According to ωB97M-V/SMD//B3LYP-D4, the first intermediate in the aqueous cleavage of the Si-N bond of Si(OSiH3)2(NH2)-NHSiH3 (a cluster model of silicon oxynitride) by water (helped by NH3) (3 further explicit waters, etchant at 1 mol/L, associative path; at this point: adduct) has a bond order (Wiberg) of the Si–N linkage to the departing fragment of 0.74, an IAO partial charge of the central Si of 1.76 e and an IAO-derived partial atomic charge on the N being displaced of -1.17 e.

According to DFT (r2SCAN), a complex of an interstitial Co atom and substitutional Zn (Co_i–Zn_Si) in Si (net magnetization 1 μB (q = 0), 2 μB (q = -1)) (remark: the spin is unsure; such values missed their lab check) has an emission FWHM at 0 K for electron capture in charge state 0 of 0.09 eV and an emission FWHM at 0 K for hole capture in charge state -1 of 0.05 eV.

According to transition-state theory with Eckart tunneling on ωB97M-V//ωB97X-D3(BJ), the gas-phase protolysis Rh(EtCp)(cod) + HCOOH → Rh(HCOO)(cod) + EtCpH (EtCpH: 1-ethylcyclopentadiene, cod: 1,5-cyclooctadiene) (remark: this method missed its lab check on rates; part of the path wasn't followed, so the barrier may be higher) has a decadic logarithm of the fraction of reactive collisions in the infinite-pressure limit at 100 °C of -20.0, a decadic logarithm of the fraction of reactive collisions in the infinite-pressure limit at 200 °C of -17.1, a decadic logarithm of the fraction of reactive collisions in the infinite-pressure limit at 300 °C of -15.2 and a decadic logarithm of the fraction of reactive collisions in the infinite-pressure limit at 400 °C of -13.8.

At the rev-vdW-DF2 level, bond cleavage in adsorbed SiBr3CH3 yielding SiBr2CH3* + Br* on the Mo/Si termination of tetragonal MoSi2(110) (remark: not checked against measurements) shows a ΔE_rxn (species adsorbed separately) of -0.47 eV.

According to PW6B95-D3(BJ)//ωB97X-D3(BJ), the oxidative addition reaction IrCl(CO)3 + CH4 → IrH(CH3)Cl(CO)3 in the gas phase (remark: the same calculation in ωB97M-V missed its lab check on activation energies) has an activation enthalpy at 298 K relative to the separated reactants on the singlet surface of 155.7 kJ mol⁻¹.

At the ωB97X-D3(BJ) (ωB97X-V for some structures) level, an oxidative-addition intermediate for CoH(PF3)3(g) + H2(g) → CoH3(PF3)3(g) (singlet state, old and new bonds both present) shows a ΔS with respect to the free reactants at 298 K and 1 bar of -123.6 J/(mol K).

At the harmonic transition-state theory on RPBE//rev-vdW-DF2 level, the reaction Si3H8* → SiH3SiH2SiH2* + H* on Ni/Si-terminated NiSi(111) precovered with 1.3 iPr-amd per nm² (1.54 nm² cell, iPr-amd: N,N'-diisopropylacetamidinate) (remark: an adsorbed state may be short-lived; only a state on top of the layer, and a chemisorbed one may have been missed; it may split as it lands; getting through the layer probably has a higher barrier; the reactant is unbound in this method, so this means little) shows a log10(kf/s⁻¹) at 200 °C of 5.1, a log10(kf/s⁻¹) at 300 °C of 6.2 and a log10(kf/s⁻¹) at 400 °C of 7.0.

According to DFT (r2SCAN), N-site Os (Os_N) in hexagonal N1 V1 in P-6m2 has a partial charge on osmium from Bader analysis of -0.66 e, an Os magnetic moment of 0.04 Bohr magnetons, a defect relaxation volume of 17.1 Å^3, a shortest Os-V interatomic distance of 2.17 angstrom and a shortest Os-N interatomic distance of 2.23 angstrom.

According to RPBE//r2SCAN+rVV10, the ligand transfer F* + TiCl4 → Cl* + TiFCl3, which hands Cl to a top Ga atom (originally bonded to 5 F) on non-crystalline GaF3 (periodic surface cell, 1.39 nm² in area) (remark: not checked against measurements; one site of one small amorphous model) has an overall reaction energy, separated reactants to separated products of -0.58 eV, an energy of the adsorbed products relative to the separated reactants, before desorption of 0.10 eV and a reaction energy of the product desorption step of -0.68 eV.

According to harmonic transition-state theory on r2SCAN+rVV10//rev-vdW-DF2, the reaction MoH2(NH3)Cp2* → MoH(NH3)Cp2* + H* on Mo/N-terminated β-Mo2N(001) (remark: the same calculation in rev-vdW-DF2 missed its lab check on barriers; an adsorbate's ring lies on the surface, and has nearly left its metal; the barrier may be far too high, as the path may not begin at the reactant's lowest pose) has a log10(kf/s⁻¹) at 200 °C of 4.7, a log10(kf/s⁻¹) at 300 °C of 6.4, a log10(kf/s⁻¹) at 400 °C of 7.6 and a log10 of the reverse rate constant in s⁻¹ at 300 °C, per site at unit coverages of 7.3.

According to DFT-PBEsol, the band of the C-H stretch of CH2 bonded to Al and C (the higher in wavenumber of 2 such; one mode per cell) at the reacting site after the step O-H* + AlEt3 → O-AlEt2* + C2H6 on hydroxylated monoclinic HfO2(-111), with 2.3 terminal OH and 2.3 bridging OH per nm² (1.3 nm² cell) (remark: not checked against measurements; the product may have lower forms; rough, from few k-points) has an in-plane IR intensity per cell (x + y) of 14 km/mol.

According to DFT (r2SCAN), an O atom (bonded to 2 Ga and 2 Zn; 2.48 Å from the defect) at an O vacancy (charge 0; the missing O was bonded to 2 Ga and 1 Zn; nearest metals Ga at 1.2 Å, Ga at 1.7 Å, Zn at 2.7 Å, Ga at 3.1 Å and Zn at 3.3 Å) in amorphous gallium-zinc oxide (1:1 Ga:Zn) (remark: not checked against measurements; a learned potential made the glass; with the core hole its sign may differ) has an initial-state chemical shift of the O 1s binding energy from its mean in the defect-free film of 0.50 eV and an initial-state chemical shift of the O 1s XPS binding energy from the same atom's defect-free value of 0.16 eV.

At the r2SCAN + Landauer transport level, W substituting for Ni at the Σ3 (111)[1-10] symmetric tilt grain boundary in CsCl-type NiAl (solute concentration per unit boundary area: 3.52 nm⁻²) (remark: this method missed its lab check on pure metals' clean boundaries; may not be converged) shows a change in specific resistance relative to the clean grain boundary of 0.541 fΩ m², a RA of 1.24 fΩ m², a mean probability of electron backscattering at the interface of 57.3 % and a specific Landauer conductance (per unit area) of 0.4619 ×10¹⁵ S/m².

At the DFT (r2SCAN) level, an O atom (bonded to 2 In and 1 Ga; to 3 In and 1 Ga without the defect; 1.44 Å from the defect) at interstitial H (charge -1; as a hydroxyl; nearest metals Zn at 2.3 Å, In at 2.5 Å, Zn at 2.5 Å, In at 2.7 Å and In at 3.0 Å) in amorphous oxide with a metal composition of In:Ga:Zn = 3:1:1 (remark: such values missed their lab check; a learned potential made the glass; metals trap two of the electrons, and in HSE06 such forms are almost never as stable as charge +1) shows a ¹⁷O NMR quadrupolar coupling parameter C_Q of 2.70 MHz and a quadrupolar asymmetry parameter ηQ of 0.39.

At the PBEsol on HSE06 geometries level, a complex of an interstitial F atom and Ga-site Mn (F_i–Mn_Ga) in Ga1 N1 (charge -1, spin 2, about Cs symmetry, nucleus: F with 1 Mn at 1.82 Å and 2 Ga at 2.04 Å, part of the defect, 1.82 Å from the atom with the most spin) shows a net spin within the atom's Voronoi cell of 0.021 electrons.

At the LAK ΔSCF on r2SCAN geometries level, an O atom (neighbours Zn at 1.85 Å (which has 3 O), Zn at 2.01 Å (4 O), Zn at 2.07 Å (4 O), In at 2.09 Å (5 O); 3.67 Å from the defect) at an O vacancy (charge +2; the missing O was bonded to 1 In and 2 Zn; nearest metals Zn at 2.0 Å, In at 2.1 Å, Zn at 2.4 Å, Zn at 3.4 Å and Zn at 3.4 Å) in amorphous In-Zn oxide (In:Zn = 1:1) (remark: not checked against measurements; a learned potential made the glass; includes a lasting rearrangement of the glass; without the cell's charged background, about 0.2 eV higher per unit of positive charge) shows an O 1s BE shift vs. mean O BE of the defect-free film of 0.64 eV.